Calculations on a surface Zr atom (bonded to 6 O, and to 2 Br of the adsorbate; 1.3 Å below the adsorbate-free surface's top heavy atom) beside reacted Br2 (split into Br (on Zr) and Br (on O and Zr)) on pristine monoclinic ZrO₂(-111) (surface coverage 0.75 nm⁻²) with r2SCAN ΔSCF on r2SCAN+rVV10 geometries (remark: its lab check passed, but had no case like this; its calibration, in a metal, may not carry over; other products may be lower; less sure for a transition metal in a compound) yield a Zr 3d5/2 binding energy (referenced to the vacuum level of the adsorbate-free surface, calibrated to one measured line) of 186.76 eV. Calculations on a surface O atom (bonded to H and Zn, and to B of the adsorbate; donating an H bond to O; level with the adsorbate-free surface's top heavy atom) beside the adsorbed product of the step O-H* + BCl3 → O-BCl2* + HCl on hydroxylated hexagonal (wurtzite) ZnO(10-10) with terminal OH at 3.0, bridging OH at 3.0 and H₂O at 3.0 per nm² (surface coverage 0.75 nm⁻²) with r2SCAN ΔSCF on r2SCAN+rVV10 geometries (remark: its lab check passed, but had no case like this; the product may have lower forms) yield an O 1s binding energy (referenced to the vacuum level of the adsorbate-free surface, calibrated to one measured line) of 537.84 eV, an O 1s chemical shift referenced to the substrate's own O 1s line of 2.88 eV, an initial-state component of the O 1s binding energy shift with respect to the substrate line of 1.26 eV and a relaxation contribution to the O 1s chemical shift with respect to the substrate peak of 1.62 eV. Calculations on Co on the Ni site in Ni3 Si1 (Pm-3m) with RPBE on r2SCAN geometries (remark: not checked against measurements) yield a Co impurity formation energy, referenced to bulk Co and bulk Ni of 0.37 eV. With r2SCAN + T-matrix and Boltzmann transport, we obtain for Pb on the Zn site in Ga1 In1 O4 Zn1 (R3m) (ordered cell, q = +2, no phonon-electron scattering, n_def = 1e20 cm⁻³, isotropic average) (remark: this method missed its lab check on dopants that give free carriers; the defect's scattering is probably a little low; the real, disordered material conducts heat much less well) a lattice thermal conductivity at 300 K with defect scattering from force-constant changes only of 21.0 W m⁻¹ K⁻¹.